Ti2Ge2F15 (P3, no. 143) / r²SCAN+U+rVV10 / ΔEf: -3.0 eV atom⁻¹
TiSiTe4 (Cmc2_1, no. 36) / r²SCAN+rVV10 / ΔEf: -0.4 eV atom⁻¹
BaGe3 (P63/mmc) / r²SCAN+rVV10 / ΔEf: -0.4 eV atom⁻¹
copper zinc silicon selenide (Cu2ZnSiSe4) (P-42m, no. 111) / SCAN / ΔEf: -0.4 eV atom⁻¹
Al3TaW3N8 (P6_3/mmc, no. 194) / DFT-r2SCAN / ΔEf: -1.0 eV atom⁻¹
Na2CoN (P-3m1, no. 164) / DFT-r2SCAN / ΔEf: -0.1 eV atom⁻¹
BaIr2Zn2 (I4/mmm, no. 139) / DFT-r2SCAN / ΔEf: -0.3 eV atom⁻¹
Mn9Pt2B8 (Pbam, no. 55) / DFT-r2SCAN / ΔEf: -0.4 eV atom⁻¹